Simulation summary

| compound | symmetry | case | method | remark | result |
|---|---|---|---|---|---|
| α-cristobalite SiO2(101) with a single-silanol density of 4.9 nm⁻² | - | band of the torsion of OH bonded to Si (one mode per cell) at the reacting site before the step Hf-O-H* + TiCl4 → Hf-O-TiCl3* + HCl (earlier: HfCl4 binds at O-H and loses Cl as HCl, then H2O replaces the grafted group's Cl with OH, releasing HCl (three times)), in-plane cell area of 1.6 nm² | DFT-PBEsol | not checked against measurements | infrared intensity (per cell, field normal to the surface) 9.7 km/mol |
| HfO2 | Pca21 | In on Hf's site, charge -2, spin 1/2, about C1 symmetry, nucleus: O with 2 Hf at 1.97 to 2.06 Å and 1 In at 2.29 Å, 2.29 Å from the atom with the most spin | DD-PBE0 on HSE06 geometries | this charge is never the stable one; the electron may be partly the host's own | isotropic ¹⁷O hyperfine coupling a -58.0 MHz; axial ¹⁷O hyperfine coupling b (A∥ = a + 2b) -5.54 MHz; quadrupole coupling eQVzz/h of ¹⁷O 1.72 MHz; net spin on the atom (in its Voronoi cell) 0.049 electrons |